We ran RPBE//r2SCAN+rVV10 on the reaction O-H* + AlMe2(OiPr) → O-AlMe(OiPr)* + CH4 (first ligand exchange) on hydroxylated anatase TiO2(001), with 4.7 terminal OH per nm² (1.28 nm² cell) (remark: r2SCAN+rVV10 missed its lab check on barriers; a barrierless path may exist) and found that its surface reaction barrier from the adsorbed reactant, E_act is 0.78 eV, its apparent barrier referenced to separated reactants is 0.79 eV and its E_a,rev (from adsorbed products) is 1.90 eV.
We ran rev-vdW-DF2//r2SCAN+rVV10 on the reaction SiCl4 → SiCl3* + Cl* (dissociative adsorption) on bare Ta(110) surface (surface cell area 1.23 nm²) (remark: r2SCAN+rVV10 missed its lab check on barriers) and found that its surface reaction barrier from the adsorbed reactant, E_act is 0.07 eV, its apparent barrier referenced to separated reactants is -0.28 eV and its overall barrier height, largest energy difference between any state and a later, higher one is 0.07 eV.
We ran r2SCAN+rVV10 on the etch step NF3(g) → 2 F (each on 1 Sn) + NF (on 1 O) (NF3 breaking its N-F bond) on pristine rutile SnO2(110) (1.29 nm² supercell) (remark: not checked against measurements; sensitive to the slab's thickness) and found that its E(TS) − E(adsorbed reactants) is 0.09 eV, its ΔE‡ measured from the separated reactants is -0.42 eV, its energy barrier for the reverse reaction is 3.23 eV and its ΔE‡_overall (maximum of E_j − E_i with state j after state i) is 0.09 eV.
We ran RPBE//r2SCAN+rVV10 on the ligand transfer F* + CF3COOH → CF3COO* + HF, which hands CF3COO to a top La atom (originally bonded to 9 F) on (0001) surface of LaF3 (surface unit cell of 1.33 nm²) (remark: r2SCAN+rVV10 missed its lab check on barriers; a lower path may exist; the barrier may be largely the molecule's release from another site; the saddle covers only part of the step; the saddle may be that of another motion) and found that its forward activation barrier starting from the adsorbed reactant is 0.57 eV, its energy of the TS referenced to the separated reactants is 0.54 eV, its reverse activation barrier relative to the adsorbed products is 0.37 eV and its overall barrier height with desorption, max(E_j − E_i) for state j after state i is 0.57 eV.